{"formula": "WP", "sg": "P-6m2", "xc": "PBE", "near-Fermi-level density of states (DOS, window half-width ≈ 0.2 eV) [states/eV per atom]": 0.396, "avg. Fermi velocity vF [10⁵ m/s]": 6.626}
{"formula": "orthorhombic BaF2", "sg": "Pnma", "expt.": "density 5.409 g/cm³ (orthorhombic)", "xc": "PBEsol", "mass density [g/cm^3]": 5.502, "nearest-neighbor distance averaged over all atoms [Å]": 2.619, "a [Å]": 6.665, "lattice parameter b [Å]": 4.024, "cell length c [Å]": 7.891, "Ba-site bond length averaged over the 7 nearest neighbours [Å]": 2.660}